Computed values

Formula	Space group	Case	Functional	Result
HfNb2TaC4	P2/m, monoclinic	-	PET-OMat-S (machine-learned potential)	ΔEf -0.7 eV per atom
HgSc4As4Se	R3m	-1.5% uniaxial strain along [11-20]	HSE	V/N 28 Å^3/atom